[hybrid DFT (HSE06)] La₂Pd₆B(0001) surface [R-3m, rhombohedral], 20.5 Å film (remark: doubtful: it includes the strain energy of another functional's geometry): surface energy per unit area = 0.90 J/m2
[hybrid DFT (HSE06)] AgSbSe₃(100) surface [C2/m, monoclinic], 20.4 Å film (remark: doubtful: it includes the strain energy of another functional's geometry): surface energy per unit area = 0.27 J/m2
[HISS+SOC] Ba₂ZnAl₂(010) surface [Immm, orthorhombic], 6.8 Å film (remark: doubtful: it includes the strain energy of another functional's geometry): surface energy per unit area = 0.66 J/m2
[hybrid DFT (HSE06)] triiron silicide (Fe₃Si) [P6₃/mmc, hexagonal], (0001) facet, 4.1 Å film (remark: doubtful: it includes the strain energy of another functional's geometry): surface energy per unit area = 1.63 J/m2
[hybrid DFT (HSE06)] Mg2PdAu8 [C2/m], (110) surface, 11.6 Å film (remark: doubtful: it includes the strain energy of another functional's geometry): surface energy per unit area = 1.18 J/m2
[SOGGA] L12 Pt3Ag [Pm-3m], (311) surface, 7.1 Å film (remark: doubtful: it includes the strain energy of another functional's geometry): surface energy per unit area = 2.16 J/m2
[DFT (LDA)] RbK₄F₅(010) surface [C2/m, monoclinic], 7.6 Å film (remark: doubtful: it includes the strain energy of another functional's geometry): surface energy per unit area = 0.50 J/m2
[PET-OMat-S (machine-learned potential)] PtIn₄(101) surface [P4/nbm, tetragonal], 8.5 Å film: surface energy per unit area = 0.54 J/m2
[r2SCAN+SOC] BaPtZn(11-20) surface [P-6m2, hexagonal], 4.4 Å film: surface energy per unit area = 0.65 J/m2
[DFT (r2SCAN)] digallium pentatelluride (Ga₂Te₅) [I4/m, tetragonal], (101) facet, 5.1 Å film: surface energy per unit area = 0.14 J/m2
[r2SCAN+SOC] ScPt₂Zn₂Ga₂(0001) surface [R-3m, rhombohedral], 6.9 Å film (remark: doubtful: it includes the strain energy of another functional's geometry): surface energy per unit area = 1.28 J/m2
[SCAN] Ga₃NP₂(100) surface [I-4m2, tetragonal], 5.5 Å film (remark: doubtful: it includes the strain energy of another functional's geometry): surface energy per unit area = 1.03 J/m2
[TM] YPdAs₂(100) surface [P4/nmm, tetragonal], 12.0 Å film (remark: doubtful: it includes the strain energy of another functional's geometry): surface energy per unit area = 1.28 J/m2
[r2SCAN+SOC] ZrTa2Al4 [I4/mmm], (101) surface, 8.4 Å film: surface energy per unit area = 2.07 J/m2
[r2SCAN+rVV10] AgIn₈(100) surface [I4/mmm, tetragonal], 9.8 Å film (remark: doubtful: it includes the strain energy of another functional's geometry): surface energy per unit area = 0.53 J/m2
[optB86b-vdW] CaCuO2 [Cmmm], (110) surface, 18.9 Å film (remark: doubtful: it includes the strain energy of another functional's geometry): surface energy per unit area = 1.42 J/m2
[DFT (LDA)] RbAu3Si [R3m], (11-20) surface, 6.8 Å film (remark: doubtful: it includes the strain energy of another functional's geometry): surface energy per unit area = 0.78 J/m2
[DFT (PBEsol)] AuAgIn(110) surface [I4mm, tetragonal], 7.6 Å film: surface energy per unit area = 0.60 J/m2
[DFT (PBEsol)] SrAuP [P-6m2], (11-20) surface, 6.4 Å film: surface energy per unit area = 0.92 J/m2
[BEEF-vdW] LaIrO₄(001) surface [P2₁/c, monoclinic], 3.7 Å film (remark: doubtful: it includes the strain energy of another functional's geometry): surface energy per unit area = 0.82 J/m2
[PET-OMAD-S (machine-learned potential)] ScPt₂Zn(110) surface [P4/mmm, tetragonal], 9.3 Å film: surface energy per unit area = 1.19 J/m2
[DFT (r2SCAN)] LaSeO₃F(001) surface [P2₁/m, monoclinic], 13.4 Å film: surface energy per unit area = 0.58 J/m2
[hybrid DFT (HSE06)] TiNbSi₄(100) surface [C2/m, monoclinic], 6.8 Å film (remark: doubtful: it includes the strain energy of another functional's geometry): surface energy per unit area = 1.69 J/m2
[vdW-DF-cx] MgHfNiZn(110) surface [F-43m, cubic], 11.1 Å film (remark: doubtful: it includes the strain energy of another functional's geometry): surface energy per unit area = 1.97 J/m2
[DFT (PBEsol)] La₄AuAg₂Ga(10-10) surface [R-3m, rhombohedral], 6.1 Å film: surface energy per unit area = 0.95 J/m2
[PET-OMAD-S (machine-learned potential)] ZnIn₈(110) surface [I4/mmm, tetragonal], 14.0 Å film: surface energy per unit area = 0.41 J/m2
[hybrid DFT (HSE06)] V6Au [R-3], (10-10) surface, 9.7 Å film (remark: doubtful: it includes the strain energy of another functional's geometry): surface energy per unit area = 2.54 J/m2
[DFT (PBEsol)] MgY4Zn2Al [R-3m], (10-10) surface, 5.9 Å film: surface energy per unit area = 1.25 J/m2
[r2SCAN+rVV10] Mo₂CoB₂(100) surface [Immm, orthorhombic], 11.0 Å film: surface energy per unit area = 4.48 J/m2
[hybrid DFT (HSE06)] CoPt₅Ni₄(110) surface [P4/mmm, tetragonal], 5.7 Å film (remark: doubtful: it includes the strain energy of another functional's geometry): surface energy per unit area = 1.89 J/m2
[PET-MAD-S 1.6 (machine-learned potential)] Nb5SiAs2 [I4/mcm], (100) surface, 10.0 Å film: surface energy per unit area = 1.88 J/m2
[DFT (r2SCAN)] Hf₄Mn(110) surface [I4/m, tetragonal], 10.9 Å film: surface energy per unit area = 1.75 J/m2